DFT results

PBE+D3(BJ) gives WMo2VSe8 (Pm) an E_f of -0.55 eV atom⁻¹.